Task: estimate the r2SCAN with semicore states result for an O atom (bonded to 2 In, 1 Ga and 1 Zn at 1.92 to 2.27 Å) in low-density a-InGaZnO4 (ρ = 5.53 g/cm³) (defect-free, quenched sample 5) (remark: such values missed their lab check; a learned potential made the glass; the sign means little, as η is near 1).
Answer: oxygen-17 quadrupolar coupling C_Q -1.80 MHz